Simulation summary

r2SCAN+rVV10 run on orthorhombic LaTe4Y3 (space group Cmmm) finished: mean atomic volume = 30.1 Å³/atom
r2SCAN+U+rVV10 run on monoclinic Cl5InMgMn (space group C2/c) finished: mean atomic volume = 26.0 Å³/atom